formula & method & remark & work of separation [J/m²] \\
\hline
C2/c Y$_{2}$SiO$_{5}$ (10$\bar{1}$) with a Pm$\bar{3}$m NiAl (111) overlayer & r2SCAN+rVV10 & this method failed a lab check: work of separation & 1.39 \\